Task: estimate the DFT (PBEsol) result for a neutral B vacancy (site 2 of 2) in GaAl3B2N6 in Cm (36-atom cell).
Answer: cell spin magnetic moment 1 μ_B and maximum local spin moment 0.310 μ_B

Q: What does DFT-LDA give for a TaNbRu₂(110) slab in P4/mmm (film thickness 8.6 Å)?
A: The N(E) within ~0.2 eV of E_F is 0.964 states/eV per atom.

Q: What does MACE-MPA-0 (machine-learned potential) give for Ta₃Nb₄VC₂N₆ in Cm?
A: The modulus of rigidity (Hill average) is 124.9 GPa, the VRH-averaged elastic modulus E is 333.0 GPa, the highest Γ-point phonon frequency of the simulation cell is 570.1 cm-1, the E_mix (ref. Ta₃Nb₄VN₈ and Ta₃Nb₄VC₈, both Cm) is 24.12 meV/atom, the Poisson's ratio (Voigt–Reuss–Hill average) is 0.333 and the longitudinal sound velocity v_l (polycrystalline) is 6.972 km s⁻¹.

Q: What does DFT (PBE) give for TiCrCN in R3m (remark: not the ground state)?
A: The N(E) within ~0.4 eV of E_F is 0.589 states/eV per atom, the near-E_F spin polarization is 38.35 % and the maximum local spin moment is 1.932 μ_B.

Task: estimate the DFT (PBE) result for a C_B center in cubic perovskite ScRh₃B (doped with 12.5% carbon).
Answer: N(E) within ~0.4 eV of E_F 0.508 states/eV per atom

Task: estimate the DFT (PBE) result for a neutral V_Si center (site 3 of 5) in PbGeSi₁₄ in P4̄2m (32-atom supercell, elemental reference states) (remark: doubtful: it includes the strain energy of another functional's geometry).
Answer: E_f 2.41 eV

Q: What does DFT (PBE) give for the (100) surface of PdNiGe in P4/nmm (5.5 Å film)?
A: The N(E) within ~0.2 eV of E_F is 0.515 states/eV per atom.

Task: estimate the DFT (PBEsol) result for a 4H-silicon carbide(101̄0) slab in P6₃mc (H-terminated 8.0 Å slab).
Answer: CBM depth below vacuum 2.38 eV

Q: What does DFT (PBEsol) give for BaNi₂As₂ in C2/m?
A: The N(E) within ~0.2 eV of E_F is 0.693 states/eV per atom.

Q: What does DFT-LDA give for a Cd_Ga center (site 3 of 3) in InGaP₂ in P3m1 (doped with 11.1% cadmium)?
A: The calculated widest band gap in the vicinity of the Fermi level is 0.238 eV and the calculated E_gap (HOMO-LUMO) is 0.000 eV.
As measured, undoped Ga0.5In0.5P (alloy, F-43m) has a band gap of 1.9 eV (298 K, direct, random alloy (disordered Ga/In)).

Task: estimate the PET-OMat-S (machine-learned potential) result for Ti2HfCN2 in Imm2.
Answer: minimum optical phonon frequency ω_min at the Γ point (imaginary modes negative) 177.8 cm-1

Q: What does DFT (PBE) give for MnRe₃Ni₈In₄ in Pm3̄m?
A: The formation energy is 0.18 eV per atom.

Q: What does DFT (PBEsol) give for a Ru_Fe center in LaFe₄Sb₁₂ in Im3̄ (doped with 12.5% ruthenium)?
A: The unit-cell parameter a is 9.084 angstrom, the average distance from the dopant site to its 6 nearest neighbors is 2.591 angstrom and the relative change in volume per atom is 1.001 %.

Task: estimate the DFT-LDA result for a neutral Li interstitial in 1T-TiSe2 in P-3m1 (27-atom cell).
Answer: N(E) within ~0.4 eV of E_F 0.361 states/eV per atom

Task: estimate the DFT (PBEsol) result for the (110) surface of zinc-blende SnC in F-43m (3.6 Å film, hydrogen-capped).
Answer: excess energy per unit surface area vs. the bulk and free H₂ molecules -0.236 J m⁻²

Q: What does WC give for GeSi₃O₈ in Immm?
A: The calculated widest band gap in the vicinity of the Fermi level is 3.649 eV and the calculated E_gap (HOMO-LUMO) is 3.649 eV.

Q: What does DFT (PBE) give for Al₃NO₃ in R3̄m?
A: The calculated widest band gap in the vicinity of the Fermi level is 4.010 eV and the calculated E_gap (HOMO-LUMO) is 4.010 eV.

Task: estimate the PBE+D3(BJ) result for a 2D sheet of zirconium ditelluride in P3̄m1 (2-layer).
Answer: average distance from each atom to its closest neighbor 2.885 angstrom, thickness d from the bottommost to the topmost atom 10.25 angstrom and average interlayer spacing 6.585 angstrom

Task: estimate the DFT (PBE) result for CoNiSi₄ in R3̄m.
Answer: N(E) within ~0.2 eV of E_F 0.188 states/eV per atom

Task: estimate the DFT-LDA result for a neutral V_Si center (4-fold site) in Si₂CGe in R3m (simulation box of 28 atoms).
Answer: displacement d_max of the most displaced host atom 0.432 angstrom

Q: What does AM05 give for a B_C center in TaNbC in P3m1 (1 out of 9)?
A: The N(E) within ~0.4 eV of E_F is 0.412 states/eV per atom.

Task: estimate the DFT (PBE) result for Se substituting for N in β-TaNO in P21/c (1 in 8).
Answer: calculated widest band gap in the vicinity of the Fermi level 1.511 eV and calculated E_gap (HOMO-LUMO) 0.000 eV
In experiments on undoped TaNO (P21/c), the band gap is 2.5 eV.

Task: estimate the DFT (PBEsol) result for a europium(II) telluride(001) slab in Fm3̄m (film thickness 15.9 Å).
Answer: maximum local spin moment 6.628 μ_B

Task: estimate the r2SCAN+D3(BJ) result for an Al_Ti center in ZrTiSe₃Te in Pm (1 out of 4).
Answer: substitutional energy 1.82 eV